Computed values

Task: estimate the r²SCAN+rVV10 result for SiCl4 adsorbed on a free monolayer of WS2 (coverage 0.72 per nm², intact) (remark: not checked against measurements).
Answer: E_slab+ads − E_slab − E_ads,free -0.38 eV

Task: estimate the optB88-vdW//r²SCAN+rVV10 result for the reaction [C2H2N3]H* + HfCl4 → [C2H2N3]HfCl3* + HCl at a full inhibitor layer of 1,2,4-triazole (bound by triazole → C2H3N3*; 3.8 per nm²) on clean Ru(0001) surface (1.57 nm² periodic slab model) (remark: not checked against measurements).
Answer: overall reaction energy, separated reactants to separated products -0.60 eV

Q: What does B2GP-PLYP-D3(BJ)//ωB97X-D3(BJ) give for the gas-phase EI fragmentation pathway MoS2 + e⁻ → MoS + S⁺ + 2e⁻ (remark: not checked against measurements; spin-contaminated)?
A: The thermodynamic energy threshold E_thr at 0 K is 15.27 eV.

Q: What does ωB97X-D3(BJ) give for the transition state for gas-phase ligand exchange between MoF6 and Al(CH3)3 to give Mo(CH3)F5 and Al(CH3)2F (singlet PES)?
A: The interatomic distance R(Mo-F) of the cleaving bond is 1.92 Å, the Mo-F Mayer bond order (breaking bond) is 0.62, the interatomic distance R(Al-C) of the cleaving bond is 1.98 Å, the Al-C Mayer bond order (breaking bond) is 0.97, the interatomic distance R(Mo-C) of the incipient bond is 3.34 Å and the Mayer bond order between the bond-forming Mo and C atoms is 0.13.

Task: estimate the RPBE + Boltzmann transport result for AlC2Ti3 MAX phase (remark: the same calculation in r2SCAN missed its lab check).
Answer: phonon-limited electrical resistivity along a at 295 K 13.1 μΩ·cm, electron-phonon resistivity at 295 K along [001] 70.0 μΩ·cm and direction-averaged phonon-limited resistivity at 295 K 18.0 μΩ·cm

Q: What does HSE06 ΔSCF on r²SCAN geometries give for the Ge_Si-Cl_i complex in diamond cubic Si (charge +1, atom: Cl with 2 Si at 2.14 Å, part of the defect) (remark: such values missed their lab check, which had only other elements; one k-point can split like atoms by about 0.3 eV)?
A: The Cl 2p binding energy minus that of interstitial chlorine in charge state +1 is -0.01 eV.

Task: estimate the rev-vdW-DF2 result for HF adsorbed on Ir(211) precovered with 12.8 F per nm² (1.09 nm² cell) (remark: this method missed its lab check on clean surfaces; the layer rearranges into a higher form than its reference, and a lower one may exist; an adsorbed state may be short-lived; it binds differently on the clean surface).
Answer: change in adsorption energy relative to the clean surface (positive = weaker binding) -0.07 eV

Task: estimate the r2SCAN result for the 12 O atoms (those within 4 Å of the defect) at an O vacancy holding one H (charge +1; as H on metal; the missing O was bonded to 4 Ga; nearest metals Ga at 1.8 Å, Ga at 2.0 Å, Ga at 2.2 Å, Ga at 2.2 Å and Ga at 3.3 Å) in a-InGaO (In:Ga = 1:2) (remark: not checked against measurements; a learned potential made the glass; without the cell's charged background, about 0.2 eV higher per unit of positive charge).
Answer: average O 1s XPS binding-energy shift (initial-state approximation, referenced to the same atoms without the defect) 0.20 eV

Task: estimate the ωB97M-V//ωB97X-D3(BJ) result for the gas-phase dissociation CBr2I2⁻ → CBrI2 + Br⁻ (remark: not checked against measurements).
Answer: dissociation energy (T = 0 K) 0.80 eV

Task: estimate the ωB97X-D3(BJ) result for the gas-phase protolysis MoF5 + HCl → MoClF4 + HF.
Answer: length of the first reactant's molybdenum–fluorine bond undergoing reaction 1.81 Å, Mayer bond order of the reacting Mo-F bond in the first reactant 0.96, q_Hirshfeld(Mo) in the first reactant 1.08 e, length of the hydrogen–chlorine bond that reacts in the second reactant 1.28 Å and MBO(H–Cl) for the reacting bond in the second reactant 0.99

Q: What does r²SCAN + Landauer transport give for Ni at the symmetric Σ3 (111)[1-10] tilt GB in body-centered cubic W (interstitial solute, N/A = 2.87 nm⁻²) (remark: this method missed its lab check on pure metals' clean boundaries; may not be converged)?
A: The solute contribution to the specific grain boundary resistance is -0.42 fΩ m², the area-specific resistance is 1.05 fΩ m², the R̄ is 47.0 % and the area-normalized Landauer conductance is 0.4477 ×10¹⁵ S/m².

Task: estimate the ωB97M-V//ωB97X-D3(BJ) result for gaseous RuCl3 (name: ruthenium trichloride).
Answer: E(cation//cation) − E(cation//neutral) -0.20 eV and energy change on structural relaxation of the anion after vertical electron attachment -0.77 eV

Q: What does optB88-vdW//r²SCAN+rVV10 give for the reaction O-H* + Hf(NMe2)4 → O-Hf(NMe2)3* + HNMe2 (Hf(NMe2)4 = tetrakis(dimethylamido)hafnium) at a full inhibitor layer of trimethoxy(propyl)silane (bound by Si(nPr)(OMe)3 + H* → SiC5H13O2* + CH4O; 1.8 per nm²) on TiN(111) surface with a full O monolayer at bulk-continuation N sites, one in three O present as O-H (1.62 nm² periodic slab model) (remark: not checked against measurements; an unconfirmed saddle)?
A: The transition-state energy referenced to the reactants at infinite separation is 1.34 eV and the activation energy Ea referenced to the adsorbed state is 2.56 eV.

Q: What does LAK on r²SCAN geometries give for a Ga atom (neighbours O at 1.87, 1.89 and 1.89 Å; nearest metal Ga at 2.72 Å; 1.98 Å from the defect) with the most spin in its sphere at an O vacancy holding one H (charge 0; as H on metal; the missing O was bonded to 3 Ga; nearest metals Ga at 1.7 Å, Ga at 2.0 Å, Ga at 2.1 Å, Ga at 3.4 Å and Ga at 3.6 Å) in amorphous oxide with a metal composition of In:Ga:Zn = 1:3:2 (remark: not checked against measurements; a learned potential made the glass; the isotropic part lacks core polarization; this form is never the stable one in HSE06)?
A: The Ga-69 isotropic HFCC is 1775 MHz, the principal ⁶⁹Ga hyperfine coupling constant of smallest magnitude is 1705 MHz, the ⁶⁹Ga hyperfine coupling Ayy (intermediate-magnitude principal value) is 1710 MHz and the principal ⁶⁹Ga hyperfine coupling constant of largest magnitude is 1910 MHz.

Q: What does HSE06 give for Cr on C's site in 3C-SiC (space group F-43m)?
A: The closest chromium–silicon distance, charge state 0 is 2.16 Å and the magnitude of the Cr displacement from its lattice site for defect charge 0 is 1.16 Å.

Q: What does optB88-vdW//rev-vdW-DF2 give for SiI_ads → I_ads + Si_ads on Si-precovered Mo(110), with 16.9 × 10^14 Si atoms/cm² already on the surface (periodic surface cell of 1.12 square nanometres) (remark: the same calculation in rev-vdW-DF2 missed its lab check on clean surfaces' barriers; the barrier may be too high, as the path starts above the reactants' lowest state; the saddle has no imaginary mode on a rigid slab; the clean surface's value is doubtful)?
A: The ΔETS relative to the clean surface (gas-phase reference for both) is 1.58 eV.

Task: estimate the r2SCAN result for the V_O-V_Zr complex in HfO4Zr (space group Pc, No. 7) (ordered alloy, lowest-energy configuration for each charge state) (remark: not checked against measurements).
Answer: lowest principal value of the elastic dipole tensor for q = -2, EF = E_VBM (positive = expansive) 0.4 eV, intermediate principal component of the defect elastic dipole in charge state -2, Fermi energy at the valence-band maximum, positive for a defect that expands the host 6.7 eV and maximum eigenvalue of the elastic dipole tensor Pij for q = -2 and EF = E_VBM (positive = expansive) 14.6 eV

Q: What does PBEsol give for substitutional Mo at the Al site of the Σ5 (310)[001] symmetric tilt grain boundary in CsCl-type NiAl (one segregated atom for every 0.78 nm² of boundary) (remark: not checked against measurements)?
A: The minimum segregation energy over all sites, relative to a substitutional site in bulk NiAl (negative if bound) is -0.39 eV.

Q: What does ωB97M-V//ωB97X-D3(BJ) give for the gas-phase dissociation GaH(NEtMe)⁺ → Ga(NEtMe)⁺ + H (remark: not checked against measurements)?
A: The dissociation energy (T = 0 K) is 2.29 eV.

Task: estimate the r²SCAN+rVV10//rev-vdW-DF2 result for the reaction SiClOC(CH3)(CHC(CH3)(O))* → acac* + SiCl* on Sc/Si-terminated ScSi(010) (axes c < a < b) (acac: acetylacetonate) (remark: the same calculation in rev-vdW-DF2 missed its lab check; the program warned about an electronic state; the path may rise further; only an estimate, as no saddle converged; further bonds break past the saddle).
Answer: forward activation barrier from the adsorbed reactant 0.00 eV

Q: What does r2SCAN give for an O atom (bonded to 3 In and 1 Zn; 3.70 Å from the defect) at interstitial H (charge -1; as H on metal; nearest metals Ga at 1.6 Å, In at 2.5 Å, In at 2.7 Å, Ga at 3.2 Å and Ga at 3.3 Å) in amorphous oxide with a metal composition of In:Ga:Zn = 3:2:1 (remark: such values missed their lab check; a learned potential made the glass; usually not the lowest form at this charge; includes a lasting rearrangement of the glass)?
A: The ¹⁷O NMR quadrupolar coupling parameter C_Q is 1.75 MHz and the ηQ is 0.64.

Task: estimate the r²SCAN-D4//ωB97X-D3(BJ) result for the gas-phase dissociation ZnMe2(SMe2) → ZnMe(SMe2) + CH3 (remark: not checked against measurements).
Answer: BDE at 0 K 2.92 eV

Q: What does rev-vdW-DF2//r²SCAN+rVV10 give for HfCl4 adsorbed on a full inhibitor layer of tris(dimethylamino)(methyl)silane (bound by SiMe(NMe2)3 + H* → SiC5H15N2* + C2H7N; 1.4 per nm²), less one molecule per cell, on a-SiO2 with an OH site density of 4.1 sites/nm² (1.45 nm² periodic slab model) (remark: not checked against measurements; one patch of a glass that a learned potential made; the slab has a lower form)?
A: The molecular E_ads, negative for exothermic adsorption is -1.19 eV.

Task: estimate the PBEsol + non-self-consistent spin-orbit coupling on rescaled r²SCAN geometries result for an isolated [111] nanowire with a diameter of 1.73 nm, made of Nb (space group Im-3m, No. 229) (37 atoms/cell, 300 K, I ∥ wire axis) (remark: not checked against measurements; functionals differ widely on its moments; its moments gain little, and may vanish with more k-points; the k-mesh may miscount a channel).
Answer: ballistic conductance at E − EF = -0.2 eV 27.9 G₀, ballistic conductance at E − EF = -0.1 eV 23.4 G₀, ballistic conductance at E − EF = +0.1 eV 25.7 G₀ and ballistic conductance at E − EF = +0.2 eV 23.8 G₀